[r2SCAN] interstitial O at the asymmetric 53° grain boundary (12 -10 -2 3)/(-4 -6 10 13) in hcp Ru, site ranked 2 of 161 from the most stable by a learned potential, 0.77 solute atoms per nm² (remark: not checked against measurements): E_seg relative to the most stable site in bulk Ru (negative if bound) = -2.50 eV